Compound & Space group & System & Theory & Remark & Result & observed \\
\hline
Co2Pd3Fe & Pmm2 & - & GGA-PBEsol & - & longest distance from Co to its first shell of neighbours 2.904 Å & - \\
C4H9N7 & #11 & at p = 4 GPa & HSE06+D3(BJ) & - & computed smallest direct gap 6.168 eV & - \\
AuPF6 & #225 & - & DFT-LDA & without LO-TO splitting & highest zone-center phonon frequency 798 cm⁻¹ & - \\
Ag2AuSn & #156 & - & PET-OMat-S (machine-learned potential) & - & formation energy 0.04 eV per atom & - \\
In3AlGa2N3Sb3 & #157 & - & PET-MAD-S 1.6 (machine-learned potential) & - & elastic constant C44 29.14 GPa; Poisson's ratio (Hill average) 0.307; longitudinal speed of sound in a polycrystal 4.363 km/s; transverse speed of sound in a polycrystal 2.300 km/s; elastic Debye temperature 274.8 K & - \\
VNi5 & #12 & - & MACE-MPA-0 (machine-learned potential) & - & lowest optical phonon at the zone centre (negative if imaginary) 159.4 cm⁻¹ & - \\
LaTlInYSe4 & #10 & - & r2SCAN meta-GGA & - & mean electron effective mass 0.78 electron masses & - \\
Na3SbTe4 & #65 & - & WC & - & computed band gap 0.00 eV & - \\
Pd2Se3 & #148 & - & DFT-LDA & - & computed band gap 0.00 eV & - \\
γ-brass Cu9In4 & - & at p = 2.5 GPa & GGA-PBEsol & - & lattice constant a 8.990 Å; density 9.425 g/cm³; mean distance to the nearest neighbour 2.533 Å; shortest distance from Cu to its first shell of neighbours 2.463 Å; longest distance from Cu to its first shell of neighbours 3.185 Å & Cu9In4 (cubic, P-43m) at ambient pressure: a = 9.097 Å \\
AuCu5Sn6 & #12 & [001]–[010] shear strain: +6.75% & PET-MAD-S 1.6 (machine-learned potential) & - & energy relative to the unstrained cell 5.925 meV/atom; shear stress 1.375 GPa & - \\
NbMn4Mo5 & #123 & - & r2SCAN meta-GGA & doubtful & density of states within about 0.2 eV of the Fermi level 0.962 states/eV per atom; spin polarisation near the Fermi level 38.78 %; shear modulus (Hill average) 52.00 GPa; Young's modulus (Hill average) 140.2 GPa; elastic constant C11 231.0 GPa; elastic constant C12 132.5 GPa & - \\
BaAg2CuF8 & I-4 & at 15 GPa & r2SCAN meta-GGA & - & net magnetic moment 0.08 μB per atom & - \\
LaYTa2O8 & #82 & - & GGA-PBEsol & - & volume 12.9 Å³ per atom & - \\
Y2PdZnO6 & R-3 & - & HSE06 hybrid DFT & - & volume 11.8 Å³ per atom & - \\
SnGe3Te4 & #47 & at p = 1 GPa & r2SCAN meta-GGA & - & volume 27.5 Å³ per atom & - \\
KTe & #55 & with the lattice vectors of RbTe & HSE06 hybrid DFT & - & computed band gap 1.47 eV & - \\
AlWMo2Co12 & P-6m2 & - & SCAN+rVV10 & doubtful: it includes the strain energy of another functional's geometry & formation energy 0.06 eV per atom & - \\
hexagonal TaB2 & - & - & PET-OMat-S (machine-learned potential) & without LO-TO splitting & highest zone-center phonon frequency 776 cm⁻¹ & - \\
SnGeTe3 & #162 & - & rMS-RPBEl & doubtful: it includes the strain energy of another functional's geometry & formation energy -0.12 eV per atom & - \\
Cd2Ga2O5 & #160 & [0001]–[11-20] shear strain: +5.4% & HSE06 hybrid DFT & - & computed band gap 1.32 eV & - \\
TiCuAgF8 & #156 & at p = 8 GPa & GGA-PBEsol & doubtful & density of states within about 0.4 eV of the Fermi level 0.576 states/eV per atom; largest spin moment on one atom 0.170 μB & - \\
WOBr2I2 & P1 & - & DFT-LDA & - & mean electron effective mass 0.37 electron masses & - \\
SrNi3B & Imma & - & HSE06 hybrid DFT & - & bulk modulus 99 GPa & - \\